{"compound": "Si0.5Ge0.5(100)-(2×1), with one H on each dimer atom", "system": "reaction Si-H* + InMe3 → Si-InMe2* + CH4 (ligand exchange on a hydrogen-ended surface), 1.22 nm² cell", "method": "r²SCAN+rVV10", "remark": "one random arrangement of the alloy", "zero-point correction to Ea from the adsorbed state [eV]": -0.03, "change in the transition-state energy on including ZPE, versus separated reactants [eV]": 0.01, "zero-point energy correction to the adsorption energy before reaction [eV]": 0.04, "ΔZPE of reaction (separated reactants → separated products) [eV]": 0.09}
{"compound": "(101) surface of α-cristobalite SiO2 with 4.9 Q³ silanols per nm²", "system": "reaction O-SiH2(NHtBu)* + MeOH → O-SiH2(OMe)* + tBuNH2 (co-reactant's ligand exchange; following O-H* + SiH2(NHtBu)2 → O-SiH2(NHtBu)* + tBuNH2; the grafted Si is bonded to one O of the surface), 1.63 nm² cell", "method": "r²SCAN+rVV10", "remark": "the saddle covers only part of the step", "ΔE_ZPE for the forward barrier from the adsorbed state [eV]": -0.01, "vibrational zero-point contribution to the saddle-point energy relative to the reactants at infinite separation [eV]": 0.06}
{"compound": "slab of Si(110) whose top-layer atoms are each capped with one H", "system": "etch step (*Si)(*SiH)2SiBr + HBr(g) → (*SiH)2SiBr2 + *SiH (HBr breaking the Si-Si back bond), 1.25 nm² cell", "method": "r²SCAN+rVV10", "ZPE(TS) − ZPE(adsorbed reactant) [eV]": -0.05, "transition-state ZPVE relative to that of the separated reactants [eV]": -0.03, "ZPE correction to the reactant adsorption energy [eV]": 0.03, "ΔE_ZPE for forming the product from the separated reactants [eV]": 0.06}